| Crystal | Symmetry | Theory | Mean atomic volume [A^3/atom] |
|---|---|---|---|
| Sr$_2$Ca$_2$MgIn$_3$ intermetallic | R3m, No. 160 | HSE12s+SOC | 31.8 |
| zinc indium selenide Zn$_5$In$_2$Se$_8$ | I$\bar{4}$m2, No. 119 | GGA-PBEsol | 24.3 |
| Al$_3$CuCoRhHf$_3$ | P$\bar{6}$, No. 174 | r²SCAN | 15.9 |
| TaNb2Ge2 | P4/mbm | r²SCAN | 16.6 |
| palladium selenide Pd$_3$Se$_2$ | R32, No. 155 | GGA-PBEsol | 18.3 |
| Hf$_2$Ni$_3$ intermetallic | Cmce, No. 64 | GGA-PBEsol | 14.6 |
| La$_5$AgIn$_4$ intermetallic | P4/mmm, No. 123 | GGA-PBEsol | 28.7 |
| Ca3CdO2S2 | Pmm2 | r²SCAN | 18.7 |
| NbMo$_2$Al$_8$ intermetallic | C2/m, No. 12 | r²SCAN | 15.2 |
| Lu$_2$Pt intermetallic | Pnma, No. 62 | GGA-PBEsol | 22.5 |
| Ho$_2$SbO$_2$ | I4/mmm, No. 139 | r²SCAN | 19.8 |
| Al$_8$Cu$_2$Ag$_2$PtNi$_3$ | Fmm2, No. 42 | r²SCAN | 13.7 |
| Co$_3$FeMn$_2$Sc$_2$C$_2$ | Fmmm, No. 69 | PET-OMat-S (machine-learned potential) | 11.4 |
| Li4Hf3TiRh4Pb4 | P-43m | GGA-PBEsol | 16.5 |
| CuSiAsS | R3m, No. 160 | PET-OMAD-S (machine-learned potential) | 18.7 |
| Al3Ga5P2Sb6 | Pm | PET-OMat-S (machine-learned potential) | 27.7 |